Computed values

crystal; symmetry; system; functional; remark; result
ordered In0.5Ga0.5S; I222; -; SevenNet-l3i5 (machine-learned potential); -; lowest optical phonon frequency at Γ (imaginary shown as negative) -76.62 cm-1
NbBiS2Se2; -; freestanding sheet, in-plane εxx = εyy = +4.5%; revPBE; doubtful; E_vac − E_CBM 4.89 eV
Ba2TiTaO6; P4/mmm; -3% biaxial strain in the (110) plane; PBEsol; doubtful; energy relative to the unstrained structure 31.16 meV per atom
Ga2PAs; Cm; -1% biaxial strain in the (100) plane; GFN1-xTB (tight binding); -; average volume per atom 22.9 Å³ per atom
ordered NbAs0.5P1.5; Cm; -2.25% [001] uniaxial strain, lateral dimensions fixed; PBEsol; -; "energy relative to the unstrained structure 8.116 meV per atom; uniaxial stress (tension positive) -6.962 GPa"
SnIn3Cu4; Pmm2; +2% uniaxial deformation along [100]; PBE; -; "unit-cell edge length a 3.628 angstrom; lattice parameter b 4.120 angstrom; cell length c 9.907 angstrom; calculated density 8.044 g/cm³; ⟨dNN⟩ 2.647 angstrom; shortest Sn nearest-neighbour distance 2.759 angstrom"
TiGe; F-43m; with the lattice vectors of SnGe; PW91; -; calculated band gap 0.34 eV
beta-Si3N4; -; +1.5% uniaxial deformation along [0001]; PBE; -; lowest optical phonon frequency at Γ (imaginary shown as negative) 173.7 cm-1